Calculated properties

1. rhombohedral Y4Pd2Zn [R-3m]: DFT (r2SCAN) σ_abs/V for a small spherical nanoparticle in water at λ = 400–700 nm 32 μm²/μm³, σ_abs/V for a small spherical nanoparticle in water at λ = 700–1350 nm 6.5 μm²/μm³
2. trigonal GeSb4Se4 [P-3m1]: r²SCAN+rVV10 σ_abs/V for a small spherical nanoparticle in water at λ = 400–700 nm 7.8 μm²/μm³, σ_abs/V for a small spherical nanoparticle in water at λ = 700–1350 nm 1.9 μm²/μm³
3. tetragonal Au2Be [I4/mmm]: DFT (r2SCAN) σ_abs/V for a small spherical nanoparticle in water at λ = 400–700 nm 30 μm²/μm³, σ_abs/V for a small spherical nanoparticle in water at λ = 700–1350 nm 1.2 μm²/μm³
4. orthorhombic Ca2RhPtSn4 [Amm2]: DFT (r2SCAN) σ_abs/V for a small spherical nanoparticle in water at λ = 400–700 nm 16 μm²/μm³, σ_abs/V for a small spherical nanoparticle in water at λ = 700–1350 nm 7.5 μm²/μm³
5. cubic YMgZnAl [F-43m]: DFT (r2SCAN) σ_abs/V for a small spherical nanoparticle in water at λ = 400–700 nm 9.9 μm²/μm³, σ_abs/V for a small spherical nanoparticle in water at λ = 700–1350 nm 7.1 μm²/μm³
6. Tl5SbSe6 [C2/m]: r²SCAN+rVV10 σ_abs/V for a small spherical nanoparticle in water at λ = 400–700 nm 11 μm²/μm³, σ_abs/V for a small spherical nanoparticle in water at λ = 700–1350 nm 6.2 μm²/μm³
7. tetragonal La2ZnGa7 [P-4m2]: DFT (r2SCAN) σ_abs/V for a small spherical nanoparticle in water at λ = 400–700 nm 11 μm²/μm³, σ_abs/V for a small spherical nanoparticle in water at λ = 700–1350 nm 3.6 μm²/μm³
8. orthorhombic ScMg2Ni [Cmcm]: DFT (r2SCAN) σ_abs/V for a small spherical nanoparticle in water at λ = 400–700 nm 20 μm²/μm³, σ_abs/V for a small spherical nanoparticle in water at λ = 700–1350 nm 5.6 μm²/μm³
9. orthorhombic Pd3Ga [Cmcm]: DFT (r2SCAN) σ_abs/V for a small spherical nanoparticle in water at λ = 400–700 nm 20 μm²/μm³, σ_abs/V for a small spherical nanoparticle in water at λ = 700–1350 nm 4.8 μm²/μm³
10. orthorhombic Mg2Hg [Pnma]: DFT (r2SCAN) σ_abs/V for a small spherical nanoparticle in water at λ = 400–700 nm 8.6 μm²/μm³, σ_abs/V for a small spherical nanoparticle in water at λ = 700–1350 nm 2.7 μm²/μm³
11. orthorhombic WIrP [Pnma]: DFT (r2SCAN) σ_abs/V for a small spherical nanoparticle in water at λ = 400–700 nm 8.4 μm²/μm³, σ_abs/V for a small spherical nanoparticle in water at λ = 700–1350 nm 2.1 μm²/μm³
12. cubic Ru2GaGe [Fm-3m]: DFT (r2SCAN) σ_abs/V for a small spherical nanoparticle in water at λ = 400–700 nm 13 μm²/μm³, σ_abs/V for a small spherical nanoparticle in water at λ = 700–1350 nm 12 μm²/μm³